We ran transition-state theory on HSE06-D3(BJ)//r2SCAN+rVV10 on the reaction SiCl2(g) + H* → SiHCl2* (insertion in a surface bond) at a surface Si atom on H-covered Si(111) (1.15 nm² cell) (remark: not checked against measurements) and found that its log10 of the rate constant of crossing the barrier in s⁻¹ (from the adsorbed state, 800 °C) is 10.1 and its log10 of the rate constant of crossing the barrier in s⁻¹ (from the adsorbed state, 1000 °C) is 10.4.
We ran transition-state theory on ωB97M-V//r2SCAN+rVV10 on the reaction Cl* + H* → HCl(g) (recombinative desorption; both atoms leave one Ge atom) with both atoms from the first of two neighbouring top atoms that aren't dimerised (GeH-Cl and GeH-H) on otherwise H-covered Si(001)-2×1, with its top two layers of Ge (surface cell area 2.36 nm²) (remark: r2SCAN+rVV10 missed its lab check on barriers) and found that its log10 of the rate constant of crossing the barrier in s⁻¹ (400 °C) is -1.8, its log10 of the rate constant of crossing the barrier in s⁻¹ (600 °C) is 1.8, its log10 of the rate constant of crossing the barrier in s⁻¹ (800 °C) is 4.1 and its log10 of the rate constant of crossing the barrier in s⁻¹ (1000 °C) is 5.6.
When the reaction Si2H6(g) → Si2H5* + H* (dissociative adsorption) at the two atoms of one dimer (bare Si and bare Si) on clean Si(001)-2×1 with a single C atom immediately beneath the site (surface cell area 2.36 nm²) is calculated with transition-state theory on rev-vdW-DF2//r2SCAN+rVV10 (remark: r2SCAN+rVV10 missed its lab check on barriers), the log10 of the rate constant of crossing the barrier in s⁻¹ (from the adsorbed state, 800 °C) is 10.4 and the log10 of the rate constant of crossing the barrier in s⁻¹ (from the adsorbed state, 1000 °C) is 10.6.
When the reaction O-H* + O-HfBr3* → (O)2HfBr2* + HBr (later ligand exchange; following O-H* + HfBr4 → O-HfBr3* + HBr; the grafted Hf is bonded to one O and one OH of the surface) on amorphous SiO2 with 4.1 OH groups per square nanometer (surface cell area 1.45 nm²) is calculated with transition-state theory on ωB97M-V//r2SCAN+rVV10 (remark: r2SCAN+rVV10 missed its lab check on barriers; one patch of a glass that a learned potential made; the products lie above the transition state), the log10 of the rate constant of crossing the barrier in s⁻¹ (100 °C) is 5.1, the log10 of the rate constant of crossing the barrier in s⁻¹ (200 °C) is 6.8, the log10 of the rate constant of crossing the barrier in s⁻¹ (300 °C) is 7.9 and the log10 of the rate constant of crossing the barrier in s⁻¹ (400 °C) is 8.7.
When the etch step (*Ge)(*GeH)2GeF + HF(g) + H2O(g) → (*Ge)(*GeH)GeF2 + *GeH2 + H2O(g) (HF breaking the Ge-Ge chain bond, with H2O as the proton's relay) on (110)-oriented germanium in which every top surface atom carries one H atom (1.36 nm² supercell) is calculated with transition-state theory on r2SCAN+rVV10 (remark: this method missed its lab check on barriers), the log10 of the rate constant of crossing the barrier in s⁻¹ (from the adsorbed state, 25 °C) is -23.3, the log10 of the rate constant of crossing the barrier in s⁻¹ (from the adsorbed state, 250 °C) is -8.3 and the log10 of the rate constant of crossing the barrier in s⁻¹ (from the adsorbed state, 600 °C) is -0.3.
When the ligand transfer F* + BCl3 → Cl* + BFCl2, which hands Cl to a top Al atom (originally bonded to 5 F) on α-AlF3(01-12) at its fivefold site (1.92 nm² cell) is calculated with transition-state theory on ωB97M-V//r2SCAN+rVV10 (remark: r2SCAN+rVV10 missed its lab check on barriers; a lower path may exist; the products lie above the transition state; the saddle may be that of another motion), the log10 of the rate constant of crossing the barrier in s⁻¹ (from the adsorbed state, 150 °C) is 7.5, the log10 of the rate constant of crossing the barrier in s⁻¹ (from the adsorbed state, 250 °C) is 8.6 and the log10 of the rate constant of crossing the barrier in s⁻¹ (from the adsorbed state, 350 °C) is 9.3.
When the etch step (*N)3Si(NH2) + HF(g) + HF(g) → (*N)2SiF(NH2) + *NH + HF(g) (HF breaking the Si-N back bond, with a second HF as the proton's relay) on amorphous Si3N4 with 4.3 NH2 and 4.3 NH per nm² (at a site where one Si atom starts bonded to N at 1.73, N at 1.73, N at 1.79, N at 1.79 Å, 1.16 nm² cell) is calculated with transition-state theory on r2SCAN+rVV10 (remark: this method missed its lab check on barriers; a higher saddle may lie on the way; its edge-sharing tetrahedra may be unusually reactive; one patch of a glass that a learned potential made; one site of one small amorphous model; the saddle may be that of another motion; the surface is metastable, as it has a lower form), the log10 of the rate constant of crossing the barrier in s⁻¹ (from the adsorbed state, 25 °C) is 0.3, the log10 of the rate constant of crossing the barrier in s⁻¹ (from the adsorbed state, 250 °C) is 5.5 and the log10 of the rate constant of crossing the barrier in s⁻¹ (from the adsorbed state, 600 °C) is 8.3.
When the ligand transfer F* + Hacac → acac* + HF, which hands acac to a top Zn atom (originally bonded to 4 F and 1 O) on fluorinated (10-10)-oriented wurtzite ZnO, fluorine areal density 11.9×10¹⁴ cm⁻² (surface unit cell of 1.34 nm²) is calculated with transition-state theory on ωB97M-V//r2SCAN+rVV10 (remark: r2SCAN+rVV10 missed its lab check on barriers; a higher saddle may lie on the way; the products lie above the transition state; the surface is metastable, as it has a lower form), the log10 of the rate constant of crossing the barrier in s⁻¹ (from the adsorbed state, 150 °C) is 6.1, the log10 of the rate constant of crossing the barrier in s⁻¹ (from the adsorbed state, 250 °C) is 7.2 and the log10 of the rate constant of crossing the barrier in s⁻¹ (from the adsorbed state, 350 °C) is 8.0.
We ran transition-state theory on r2SCAN+rVV10 on the etch step *RuO3 + *Cl → RuO3Cl(g) (the Ru is an adatom, and takes Cl from the terrace) on Ru(0001) with 4.0 Cl/nm² on the terrace (surface unit cell of 1.01 nm²) (remark: not checked against measurements; a higher saddle may lie on the way; a lower path may exist; a structure isn't fully relaxed; the products lie above the transition state) and found that its log10 of the rate constant of crossing the barrier in s⁻¹ (25 °C) is -6.3, its log10 of the rate constant of crossing the barrier in s⁻¹ (250 °C) is 2.3 and its log10 of the rate constant of crossing the barrier in s⁻¹ (600 °C) is 6.9.
We ran transition-state theory on HSE06-D3(BJ)//r2SCAN+rVV10 on the reaction CH3* + H* → CH4(g) (recombinative desorption) at two neighbouring top atoms (Ga-CH3 and Ga-H) on otherwise H-terminated GaN(0001) with one Sc atom substituted at the nearest equivalent top-layer site not bonded to the reaction site (H-covered to 0.75 monolayer, 1.05 nm² periodic surface cell) (remark: r2SCAN+rVV10 missed its lab check on barriers; the surface rearranged as it relaxed) and found that its log10 of the rate constant of crossing the barrier in s⁻¹ (700 °C) is -5.1, its log10 of the rate constant of crossing the barrier in s⁻¹ (900 °C) is -2.0 and its log10 of the rate constant of crossing the barrier in s⁻¹ (1100 °C) is 0.2.
When the reaction O-H* + (O)2Hf(NEtMe)2* → (O)3Hf(NEtMe)* + HNEtMe (later ligand exchange; following O-H* + Hf(NEtMe)4 → O-Hf(NEtMe)3* + HNEtMe and then O-H* + O-Hf(NEtMe)3* → (O)2Hf(NEtMe)2* + HNEtMe; the grafted Hf is bonded to three O of the surface) on hydroxylated monoclinic-phase HfO2 (-111), OH site density 2.3 per nm² terminal plus 2.3 per nm² bridging (surface cell area 1.31 nm²) is calculated with transition-state theory on ωB97M-V//r2SCAN+rVV10 (remark: r2SCAN+rVV10 missed its lab check on barriers; a lower path may exist; the products lie above the transition state), the log10 of the rate constant of crossing the barrier in s⁻¹ (100 °C) is -4.1, the log10 of the rate constant of crossing the barrier in s⁻¹ (200 °C) is -0.6, the log10 of the rate constant of crossing the barrier in s⁻¹ (300 °C) is 1.7 and the log10 of the rate constant of crossing the barrier in s⁻¹ (400 °C) is 3.4.
When the reaction O-H* + O-ZrCl3* → (O)2ZrCl2* + HCl (later ligand exchange; following O-H* + ZrCl4 → O-ZrCl3* + HCl; the grafted Zr is bonded to one O and two OH of the surface) on hydroxylated α-Al2O3(0001) surface (15.3 bridging OH nm⁻²) (surface cell area 1.37 nm²) is calculated with transition-state theory on r2SCAN+rVV10 (remark: this method missed its lab check on barriers; other bonds change too; the products lie above the transition state), the log10 of the rate constant of crossing the barrier in s⁻¹ (100 °C) is -7.1, the log10 of the rate constant of crossing the barrier in s⁻¹ (200 °C) is -2.8, the log10 of the rate constant of crossing the barrier in s⁻¹ (300 °C) is 0.0 and the log10 of the rate constant of crossing the barrier in s⁻¹ (400 °C) is 2.0.
We ran transition-state theory on rev-vdW-DF2//r2SCAN+rVV10 on the reaction Mg (adatom) + In (top layer) → Mg (top layer) + In (adatom) (an adatom's exchange into the top layer) on adsorbate-free InAs(110) (surface cell area 1.57 nm²) (remark: not checked against measurements) and found that its log10 of the rate constant of crossing the barrier in s⁻¹ (400 °C) is 6.0, its log10 of the rate constant of crossing the barrier in s⁻¹ (550 °C) is 7.2 and its log10 of the rate constant of crossing the barrier in s⁻¹ (700 °C) is 8.1.